Computed values

[r2SCAN+D3(BJ)] 24H-CdI₂, 2D slab, 3-layer stack: hole effective mass (harmonic mean over directions) = 0.685 m₀
[r2SCAN] Ba₂AlNbO₆ (space group P4/mmm, tetragonal) (remark: doubtful): hole effective mass (harmonic mean over directions) = 1.531 m₀
[r2SCAN] GaSe (space group C2/m), sheet, 1 layer: hole effective mass (harmonic mean over directions) = 0.889 m₀
[GLLB-SC] ZrSiC₂ (space group R3m, rhombohedral): hole effective mass (harmonic mean over directions) = 1.001 m₀
[r2SCAN+D3(BJ)] In₄TeSeS₂ (space group Pm, monoclinic), 2D slab, 1-layer slab: hole effective mass (harmonic mean over directions) = 0.281 m₀
[LDA] MgZnSiGeO₆ (space group R3, rhombohedral): hole effective mass (harmonic mean over directions) = 3.140 m₀
[PBE] InScAlN₃ (space group Cm, monoclinic): hole effective mass (harmonic mean over directions) = 0.665 m₀
[PBEsol] InGaSeS, 2D slab (remark: doubtful): hole effective mass (harmonic mean over directions) = 3.560 m₀
[PBE+D3] CaCdC₂O₆ (space group R3̄, rhombohedral): hole effective mass (harmonic mean over directions) = 2.073 m₀
[r2SCAN] In₄Ga₄As₃P₅ (space group Amm2, orthorhombic): hole effective mass (harmonic mean over directions) = 0.159 m₀, energy of mixing ΔE_mix (reference states: InGaAs₂ and InGaP₂, both in space group Amm2) = 3.736 meV atom⁻¹
[PBEsol] In₂ScGaZn₂O₈ (space group Pm, monoclinic) (remark: doubtful): hole effective mass (harmonic mean over directions) = 2.004 m₀
[WC] HfTiSiGeO8 (space group I-4m2): hole effective mass (harmonic mean over directions) = 2.136 m₀, energy of mixing ΔE_mix (reference states: HfTiSi₂O₈ and HfTiGe₂O₈, both in space group I4̄m2) = -2.542 meV atom⁻¹